{"formula": "BaRhSn5", "sg": "#123", "xc": "r2SCAN meta-GGA", "mean Bader charge on barium atoms [e]": 1.11, "mean Bader charge on rhodium atoms [e]": -0.84, "mean Bader charge on tin atoms [e]": -0.05}
{"formula": "C15HClF10N2O2", "sg": "#36", "xc": "r2SCAN+rVV10", "mean Bader charge on carbon atoms [e]": 0.77, "mean Bader charge on hydrogen atoms [e]": 0.17, "mean Bader charge on oxygen atoms [e]": -1.18, "mean Bader charge on nitrogen atoms [e]": -1.28, "mean Bader charge on chlorine atoms [e]": -0.22, "mean Bader charge on fluorine atoms [e]": -0.66}
{"formula": "ZrMnCuSi2", "sg": "#119", "xc": "r2SCAN meta-GGA", "mean Bader charge on zirconium atoms [e]": 1.57, "mean Bader charge on manganese atoms [e]": 0.26, "mean Bader charge on copper atoms [e]": -0.30, "mean Bader charge on silicon atoms [e]": -0.77}
{"formula": "CaY2Au4Zn", "sg": "#166", "xc": "r2SCAN meta-GGA", "mean Bader charge on calcium atoms [e]": 1.38, "mean Bader charge on yttrium atoms [e]": 1.78, "mean Bader charge on gold atoms [e]": -1.29, "mean Bader charge on zinc atoms [e]": 0.22}
{"formula": "PdRhIrO6", "sg": "P-31c", "xc": "r2SCAN meta-GGA", "mean Bader charge on palladium atoms [e]": 1.39, "mean Bader charge on rhodium atoms [e]": 1.63, "mean Bader charge on iridium atoms [e]": 2.04, "mean Bader charge on oxygen atoms [e]": -0.84}
{"formula": "Ca2AuZn4Ga3", "sg": "#115", "xc": "r2SCAN meta-GGA", "mean Bader charge on calcium atoms [e]": 1.41, "mean Bader charge on gold atoms [e]": -1.01, "mean Bader charge on zinc atoms [e]": -0.16, "mean Bader charge on gallium atoms [e]": -0.39}
{"formula": "HfNiIr2", "sg": "#123", "xc": "r2SCAN meta-GGA", "mean Bader charge on hafnium atoms [e]": 1.83, "mean Bader charge on nickel atoms [e]": -0.05, "mean Bader charge on iridium atoms [e]": -0.89}
{"formula": "Zr3Rh5", "sg": "#65", "xc": "r2SCAN meta-GGA", "mean Bader charge on zirconium atoms [e]": 1.68, "mean Bader charge on rhodium atoms [e]": -1.01}
{"formula": "ScIr5Ga4", "sg": "P4/mmm", "xc": "r2SCAN meta-GGA", "mean Bader charge on scandium atoms [e]": 1.63, "mean Bader charge on iridium atoms [e]": -1.03, "mean Bader charge on gallium atoms [e]": 0.88}
{"formula": "CaSb2 (calcium diantimonide)", "sg": "#11", "xc": "r2SCAN+rVV10", "mean Bader charge on calcium atoms [e]": 1.39, "mean Bader charge on antimony atoms [e]": -0.70}
{"formula": "ZnV2S4", "sg": "Ima2", "xc": "r2SCAN meta-GGA", "mean Bader charge on zinc atoms [e]": 0.98, "mean Bader charge on vanadium atoms [e]": 1.53, "mean Bader charge on sulfur atoms [e]": -1.01}
{"formula": "Mg30NiVO32", "sg": "#123", "xc": "r2SCAN+U", "mean Bader charge on magnesium atoms [e]": 1.74, "mean Bader charge on nickel atoms [e]": 1.26, "mean Bader charge on vanadium atoms [e]": 1.44, "mean Bader charge on oxygen atoms [e]": -1.72}
{"formula": "KAg2CuCl6", "sg": "#1", "xc": "r2SCAN+U+rVV10", "mean Bader charge on potassium atoms [e]": 0.87, "mean Bader charge on silver atoms [e]": 0.74, "mean Bader charge on copper atoms [e]": 1.01, "mean Bader charge on chlorine atoms [e]": -0.56}
{"formula": "CaPt3AuB", "sg": "P6/mmm", "xc": "r2SCAN meta-GGA", "mean Bader charge on calcium atoms [e]": 1.50, "mean Bader charge on platinum atoms [e]": -0.50, "mean Bader charge on gold atoms [e]": -0.38, "mean Bader charge on boron atoms [e]": 0.39}
{"formula": "MgIn2GeO6", "sg": "#146", "xc": "r2SCAN meta-GGA", "mean Bader charge on magnesium atoms [e]": 1.76, "mean Bader charge on indium atoms [e]": 1.96, "mean Bader charge on germanium atoms [e]": 2.51, "mean Bader charge on oxygen atoms [e]": -1.37}
{"formula": "Ta4CuGaC2", "sg": "#187", "xc": "r2SCAN meta-GGA", "mean Bader charge on tantalum atoms [e]": 1.40, "mean Bader charge on copper atoms [e]": -0.86, "mean Bader charge on gallium atoms [e]": -0.68, "mean Bader charge on carbon atoms [e]": -2.02}
{"formula": "TiCu2Zn3", "sg": "#123", "xc": "r2SCAN meta-GGA", "mean Bader charge on titanium atoms [e]": 1.03, "mean Bader charge on copper atoms [e]": -0.19, "mean Bader charge on zinc atoms [e]": -0.22}
{"formula": "TmRhSn", "sg": "P-62m", "xc": "r2SCAN meta-GGA", "mean Bader charge on thulium atoms [e]": 1.59, "mean Bader charge on rhodium atoms [e]": -1.39, "mean Bader charge on tin atoms [e]": -0.20}
{"formula": "Eu3Ta2N6", "sg": "#139", "xc": "r2SCAN meta-GGA", "mean Bader charge on europium atoms [e]": 1.71, "mean Bader charge on tantalum atoms [e]": 2.45, "mean Bader charge on nitrogen atoms [e]": -1.67}
{"formula": "Ti2Cu3", "sg": "#139", "xc": "r2SCAN meta-GGA", "mean Bader charge on titanium atoms [e]": 1.28, "mean Bader charge on copper atoms [e]": -0.85}
{"formula": "Mg2Rh3Ge2", "sg": "R3m", "xc": "r2SCAN meta-GGA", "mean Bader charge on magnesium atoms [e]": 1.61, "mean Bader charge on rhodium atoms [e]": -1.04, "mean Bader charge on germanium atoms [e]": -0.05}
{"formula": "Mg2Ni21P6", "sg": "#225", "xc": "r2SCAN meta-GGA", "mean Bader charge on magnesium atoms [e]": 1.61, "mean Bader charge on nickel atoms [e]": -0.04, "mean Bader charge on phosphorus atoms [e]": -0.38}
{"formula": "Zr4RhSi", "sg": "#97", "xc": "r2SCAN meta-GGA", "mean Bader charge on zirconium atoms [e]": 0.86, "mean Bader charge on rhodium atoms [e]": -1.81, "mean Bader charge on silicon atoms [e]": -1.61}
{"formula": "KAgTcBr6", "sg": "P-31c", "xc": "r2SCAN+rVV10", "mean Bader charge on potassium atoms [e]": 0.85, "mean Bader charge on silver atoms [e]": 0.55, "mean Bader charge on technetium atoms [e]": 1.44, "mean Bader charge on bromine atoms [e]": -0.47}